DFT results

Crystal; Symmetry; Method; Magnetic polarization J [T]; Spin polarization at EF [%]
VHgSeS; R3m; r2SCAN+rVV10; 0.13; -61
YMgSe2; R3m; r2SCAN meta-GGA; 0.13; -57